First-principles data

We ran DD-PBE0 on HSE06 geometries on Cl on O's site next to a vacancy of O in α-Al2O3 (space group R-3c) (charge 0, spin 1/2, about C1 symmetry, nucleus: O with 3 Al at 1.78 to 1.86 Å, 2.56 Å from the atom with the most spin) and found that its ¹⁷O isotropic hyperfine coupling constant is -73.8 MHz, its anisotropic ¹⁷O hyperfine coupling constant b (A∥ = a + 2b) is -7.62 MHz, its nuclear quadrupole coupling constant of ¹⁷O is 3.37 MHz and its Voronoi spin population of the atom is 0.056 electrons.

When a surface Ti atom (bonded to 5 N, and to O of the adsorbate; 0.1 Å below the adsorbate-free surface's top heavy atom) beside intact adsorbed EtOH on clean TiN(100) (adsorbate coverage of 0.86 per nm²) is calculated with RPBE ΔSCF on r2SCAN+rVV10 geometries (remark: its lab check passed, but had no case like this), the Ti 2p3/2 core-level shift with respect to the substrate line is 0.13 eV.

We ran r²SCAN on the (11-20) surface of TaN (space group P-6m2) (WC-type structure, 16.1 Å slab, with a stepped cut in a cell of 2.88 × 10.17 Å, on one of the slab's two faces, for the outermost Ta atom) (remark: r2SCAN probably overstates the clean faces' magnetism) and found that its Bader charge is 1.69 e, its nearest-neighbor Ta–N distance (smaller of 2 distinct values) is 2.064 angstrom and its minimum Ta–N separation (largest of its 2 different values) is 2.065 angstrom.

When the reaction Sc(CH3)* + 2 F* → Sc vacancy + ScF2(CH3)(g) at a top Sc atom (originally bonded to 5 F) on ScF3(100) at its fivefold site (1.62 nm² cell) is calculated with HSE06-D3(BJ)//r2SCAN+rVV10 (remark: not checked against measurements; a state may be metastable; the vacancy's form may be peculiar to r2SCAN+rVV10), the desorption energy of the volatile etch product is 5.44 eV.

We ran HSE06 on r2SCAN geometries on a Ga atom (bonded to 5 O; to 6 O without the defect; 2.49 Å from the defect) at an O vacancy holding one H (charge +1; as H on metal; the missing O was bonded to 1 In, 2 Ga and 1 Zn; nearest metals Ga at 1.9 Å, Zn at 2.1 Å, In at 2.3 Å, Ga at 2.5 Å and Ga at 2.9 Å) in InGaZnO4 with an amorphous structure (remark: such values missed their lab check; a learned potential made the glass) and found that its gallium-71 quadrupolar coupling C_Q is 19.4 MHz.

When a Zn atom (bonded to 5 O at 2.00 to 2.21 Å) in amorphous indium gallium zinc oxide with an atomic ratio of In:Ga:Zn = 1:3:6 (defect-free, melt-quenched sample 1) is calculated with HSE06 on r2SCAN geometries (remark: such values missed their lab check; a learned potential made the glass; the sign means little, as η is near 1), the ⁶⁷Zn quadrupole coupling constant (C_Q) is -19.6 MHz.

When a C atom (bonded to N and 3 C) of intact adsorbed tBuNH2 on clean RuAl(110) (adsorbate coverage of 1.00 per nm²) is calculated with RPBE ΔSCF on r2SCAN+rVV10 geometries (remark: its lab check passed, but had no case like this; the hole is probably overscreened in this small cell), the C 1s core-level binding energy (CLBE, Fermi-level reference, aligned to one measured peak) is 286.55 eV.

When self-trapped holes (a peroxide at charge +2) in amorphous In-Ga oxide (In:Ga = 2:1) (charge +2, as a peroxide ion, with O bonded to In at 2.12 Å, In at 2.32 Å, and O bonded to In at 2.14 Å, In at 2.19 Å) is calculated with r²SCAN (remark: a learned potential made the glass), the oxygen–oxygen bond length is 1.477 angstrom, the highest local vibrational mode frequency of the defect (harmonic, frozen host) is 877 1/cm and the mean q_Bader of that O is -0.69 e.

We ran r2SCAN+rVV10//rev-vdW-DF2 on the dissociation of adsorbed AlClI2 into adsorbed AlI2 and Cl on the Al/Sc-terminated Al3Sc(111) surface (remark: the same calculation in rev-vdW-DF2 missed its lab check) and found that its energy barrier for the surface reaction from the adsorbed initial state is 0.33 eV and its TS energy vs. gas-phase reactant is -2.01 eV.

We ran r2SCAN+rVV10 + harmonic transition-state theory on rescaled rev-vdW-DF2 geometries and vibrations on boron diffusion from below toward the Ta(110) surface (from the preferred subsurface site in the top 2.15 Å to the preferred adsorption site, at 1.6 B atoms per nm²) (remark: not checked against measurements) and found that its common logarithm of the first-order rate constant (s⁻¹) at 200 °C is 2.0, its common logarithm of the first-order rate constant (s⁻¹) at 300 °C is 3.9 and its common logarithm of the first-order rate constant (s⁻¹) at 400 °C is 5.3.

When the band of the rock of SiH2 bonded to two Si (one mode per cell) at the reacting site before the step Cl* + H* → HCl(g) (with both atoms from the first of two neighbouring top atoms that aren't dimerised (SiH-Cl and SiH-H); each site atom also has an outer H) on H/Si(001)-(2×1) (fully covered apart from the reacting sites) (2.4 nm² supercell) is calculated with r2SCAN+rVV10 (remark: not checked against measurements; this method's intensities are noisy on Si and Ge, and weak ones by twofold or more; less sure, as it couples to atoms that were held), the out-of-plane IR intensity per cell is 0.0 km/mol.

When the reaction Al(CH3)3* → Al(CH3)2* + CH3* on Al-terminated θ-CuAl2(001) precovered with 15.7 Al per nm² (1.46 nm² surface supercell) is calculated with r2SCAN+rVV10//rev-vdW-DF2 (remark: the same calculation in rev-vdW-DF2 missed its lab check on clean surfaces' barriers; the surface itself rearranges), the reverse Ea relative to isolated adsorbed products is 0.28 eV, the TS energy vs. gas-phase reactant is -1.13 eV and the change in transition-state energy from the clean surface, with both energies relative to the gas is -0.09 eV.

When rutile-type TiO2 with 1 Ca on the Ti sublattice and 2 F on the O sublattice per 8-formula-unit cell (energetically most favorable arrangement found, no external stress, P1 space group, axes of the rutile parent cell with a ≤ b, single-domain fixed-cell response at 0 K) is calculated with r2SCAN+rVV10 with PBEsol's Born charges and ε∞ (remark: this method missed its lab check; undoped rutile TiO2 comes out much too soft), the smallest principal component of the static permittivity tensor is 57.5, the principal static dielectric constant ε2 (ε1 ≤ ε2 ≤ ε3) is 72.7 and the static dielectric constant κ along the highest-permittivity principal axis is 76.0.

We ran r2SCAN + transition-state theory with r2SCAN vibrations on Si on Ta's site paired with one Ta vacancy in Ta2Si (space group I4/mcm) (remark: this method missed its lab check on diffusion in compounds; a lower path may exist) and found that its log10 of the defect diffusion coefficient along the c axis in cm²/s at 300 °C is -30.8.

When the reaction O-H* + AlMe3 → O-AlMe2* + CH4 (first ligand exchange) on OH-functionalized amorphous SiO2 (4.1 groups/nm²) (1.45 nm² surface cell) is calculated with transition-state theory on HSE06-D3(BJ)//r2SCAN+rVV10 (remark: r2SCAN+rVV10 missed its lab check on barriers; one patch of a glass that a learned potential made), the log_10 k(100 °C) for barrier crossing by the adsorbed reactant (k in s⁻¹) is 11.4, the log_10 k(200 °C) for barrier crossing by the adsorbed reactant (k in s⁻¹) is 11.7, the log_10 k(300 °C) for barrier crossing by the adsorbed reactant (k in s⁻¹) is 11.9 and the log_10 k(400 °C) for barrier crossing by the adsorbed reactant (k in s⁻¹) is 12.1.

When the MoO2I2* + Al* → MoO2I* + AlI* step on the (110) surface of Mo is calculated with optB88-vdW//rev-vdW-DF2 (remark: this method puts whole depositions too far uphill; a bond is so stretched that an adsorbate may be little more than its pieces), the ΔrE for separately adsorbed species is 0.11 eV.

We ran HSE on a Ti vacancy (V_{Ti}) in rutile titania (space group P4_2/mnm) (charge -1, spin 1/2, about C1 symmetry, nucleus: Ti with 6 O at 1.77 to 2.14 Å, 2.88 Å from the atom with the most spin) (remark: this charge is never the stable one; the state is in doubt) and found that its isotropic hyperfine parameter a for ⁴⁷Ti is 1.80 MHz, its axial component of the ⁴⁷Ti hyperfine tensor, (A∥ − a_iso)/2 is -0.17 MHz, its CQ(⁴⁷Ti) is -35.0 MHz, its asymmetry parameter of the electric-field-gradient (EFG) tensor is 0.49, its Voronoi spin population of the atom is -0.001 electrons and its spin-up minus spin-down p occupation in the atom's PAW sphere is -0.001 electrons.

When aqueous [Pd(NH2OH)(H2O)3]²⁺ (square planar, singlet, ligand bound by 1 amine N, protonated at O on N; ligand, in any protonation state: hydroxylamine) is calculated with B3LYP-D4/C-PCM with no outer waters, the Pd–N coordination bond length for the ligand's amine group is 2.006 angstrom, the shortest Pd–OH2 bond length is 2.056 angstrom and the max. palladium–water bond length r(Pd–Ow) is 2.084 angstrom.

We ran r2SCAN+rVV10 on a Cl atom (in ClMoO2; bonded to Mo) of reacted MoO2Cl2 (split into ClMoO2 (on Hf and O) and Cl (on Hf)) on F-terminated amorphous HfO2 (6.7 F nm⁻²) (adsorbate coverage of 0.84 per nm²) (remark: one small patch, and a learned potential made the glass; the surface is metastable, as it has a lower form; other products may be lower) and found that its internuclear distance of the chlorine-molybdenum bond is 2.24 angstrom and its vertical position with respect to the top non-H surface atom prior to adsorption is 1.1 angstrom.

When the gas-phase dissociative ionization e⁻ + CoCp(CO)(PH3) → CoCp(CO)⁺ + PH3 + 2 e⁻ is calculated with B2GP-PLYP-D3(BJ)//ωB97X-D3(BJ) (remark: not checked against measurements; the double hybrid and the other functionals disagree; a ground state's spin is unsure), the thermochemical reaction threshold ΔE(0 K) is 9.82 eV.

When Hf2P (space group Pnnm) is calculated with rev-vdW-DF2, the d_min(Hf-Hf) is 3.018 angstrom and the minimum Hf-P distance is 2.591 angstrom.

When the reaction SiH2(NEt2)2 → SiH(NEt2)2* + H* (SiH2(NEt2)2 = bis(diethylamino)silane) at a full inhibitor layer of aniline (bound by aniline → C6H6N* + ½ H2; 2.0 per nm²) on bare W(110) (1.48 nm² cell) is calculated with rev-vdW-DF2//r2SCAN+rVV10 (remark: not checked against measurements; from a constrained structure, not a true saddle), the energy of the transition state with respect to the separated reactants is -1.83 eV and the inhibitor-induced shift in transition-state energy (inhibited minus uninhibited surface, each at its best site) is 1.57 eV.

When gaseous TaF5(SMe2) (name: (dimethyl sulfide)pentafluorotantalum) is calculated with ωB97M-V//ωB97X-D3(BJ), the cation ΔE_relax (neutral geometry → loosely bound fragments) is -1.30 eV.

When the reaction HfCp(NMe2)3 → Hf(C5H5)(NMe2)2* + NMe2* (HfCp(NMe2)3 = (cyclopentadienyl)tris(dimethylamido)hafnium) at a full inhibitor layer of hexanethiol (bound by HexSH → C6H13S* + ½ H2; 6.1 per nm²) on clean (111) facet of Cu (surface cell area 1.48 nm², p = 10 Pa) is calculated with transition-state theory on optB88-vdW//r2SCAN+rVV10 (remark: not checked against measurements; a surface atom is drawn up, over an unknown barrier; from a constrained structure, not a true saddle; its electronic state is in doubt; with estimated vibrations), the log10 of the rate constant from the adsorbed state in s⁻¹ at 250 °C is -26.3.

When the gas-phase reaction MoCl4(OH) → MoCl3(OH) + Cl is calculated with PBE0-D3(BJ), the R(Mo-Cl_LG) in the reactant, LG = leaving group is 2.321 angstrom, the Σ(Wiberg-Mayer bond orders) to the leaving ligand is 0.79, the reciprocal of the compliance constant of the bond that breaks is 183 N/m, the net Bader charge on the leaving group in the reactant is -0.52 e and the vertical electronic dissociation energy (unrelaxed fragments) is 277 kJ/mol.

We ran r2SCAN-D4//ωB97X-D3(BJ) on gaseous MgClI (name: chloroiodomagnesium) (remark: not checked against measurements) and found that its adiabatic IP is 9.58 eV, its VEA is 0.55 eV, its adiabatic EA is 1.28 eV and its anion VDE is 1.97 eV.

When the H interstitial (H_{i}) in zinc-blende aluminum arsenide (most stable geometry for each charge state) is calculated with r²SCAN (remark: not checked against measurements), the relaxation volume in charge state +1 with the Fermi level at the valence band maximum is 10.6 Å³, the relaxation volume for q = +1, EF at the CBM is 7.5 Å³, the slope of defect formation energy vs. (001) biaxial tensile strain, charge state +1, Fermi level at VBM is -53 meV/%, the dE_f/dε for uniaxial stress ∥ [110] (ε > 0 in tension, q = +1, EF = E_VBM, min. over orientations) is -37 meV/% and the strain coefficient of the formation energy (tension positive) for uniaxial loading along [110] with free lateral relaxation, most positive over orientations, charge +1, Fermi level at EV is -15 meV/%.

We ran RPBE//rev-vdW-DF2 on the reaction Ru(C2H5)Cp(CO)2* + O* → Ru(cyclo[CCHCHCHCH])(C2H5)(CO)2* + OH* on Ru(0001) (remark: this method puts whole depositions too far uphill; a ligand is bound by another atom than usual) and found that its ΔrE for separately adsorbed species is -0.46 eV.

When an O atom (bonded to 2 Ga; to 3 Ga without the defect; 1.59 Å from the defect) at interstitial H (charge -1; as a hydroxyl; nearest metals Ga at 2.2 Å, Ga at 2.7 Å, Ga at 3.0 Å, Ga at 3.2 Å and Ga at 3.3 Å) in Ga2O3 with an amorphous structure is calculated with LAK on r2SCAN geometries (remark: such values missed their lab check; a learned potential made the glass; metals trap two of the electrons, and in HSE06 such forms are almost never as stable as charge +1; includes a lasting rearrangement of the glass), the ¹⁷O quadrupole coupling C_Q (eQV_zz/h) is 4.19 MHz.

When the aqueous [Bi(C2H3O2)(H2O)6]²⁺ ion (dodecahedral, singlet, ligand bound by 2 carboxyl O; ligand, in any protonation state: acetate) is calculated with B3LYP-D4/C-PCM with no outer waters, the length of the shortest bond between Bi and a carboxyl O of the ligand is 2.410 angstrom, the longest Bi–O(carboxyl) bond length is 2.479 angstrom, the shortest Bi–OH2 bond length is 2.485 angstrom and the max. bismuth–water bond length r(Bi–Ow) is 2.638 angstrom.

When the gas-phase dissociation InH(OiPr)⁻ → InH + OiPr⁻ is calculated with ωB97M-V//ωB97X-D3(BJ) (remark: not checked against measurements), the reaction energy for dissociation at 0 K is 2.03 eV.

We ran r²SCAN on a C–N defect pair (C_{O}–N_{O}) in bixbyite indium sesquioxide (in the q = +3 charge state) (remark: such values missed their lab check, which had only other elements) and found that its initial-state In 3d core-level binding energy shift relative to the pristine crystal for an atom 1.2 Å from the defect center is 1.47 eV, its initial-state In 3d core-level binding energy shift relative to the pristine crystal for an atom 2.7 Å from the defect center is 1.12 eV, its initial-state In 3d core-level binding energy shift relative to the pristine crystal for an atom 3.4 Å from the defect center is 1.21 eV, its initial-state In 3d core-level binding energy shift relative to the pristine crystal for an atom 3.6 Å from the defect center is 1.03 eV, its In 3d binding energy shift from the defect-free crystal in the initial-state approximation, for one atom 4.0 Å from the defect centre (lower value of 2 site types at this distance) is 1.14 eV and its initial-state In 3d core-level binding energy shift relative to the pristine crystal for an atom 4.0 Å from the defect center (higher value of 2 inequivalent site types at that distance) is 1.31 eV.